DFT results

Q: What does r2SCAN on r2SCAN+rVV10 geometries give for a Zr atom (in C6H18N3Zr; bonded to 3 N, and to N of the surface) of the adsorbed product of the step Zr(NMe2)4 → Zr(NMe2)3* + NMe2* on bare (100) face of TiN (θ = 0.86 nm⁻²) (remark: the program warned about the relaxation's electronic state; the product may have lower forms)?
A: The ground-state q_Bader(Zr) is 2.08 e, the Bader charge of Zr with the core hole (hole charge included) is 1.73 e and the gain in QTAIM electron population of the adsorbate due to the core hole (exaggerates the charge transfer) is 1.19.